HSE06 on r2SCAN+rVV10 geometries run on La:Hf₀.₅Zr₀.₅O₂ in the antipolar Pbca phase, 6.25 cation% La, with compensating V_O on 1.56% of O sites, Hf₁₅Zr₁₅La₂O₆₃ SQS supercell, one configuration, matched to the polar phase's (001) plane at -2% biaxial strain, own lowest-energy orientation (remark: not checked against measurements) finished: relative energy with respect to the ferroelectric Pca2_1 film = -36.1 meV per formula unit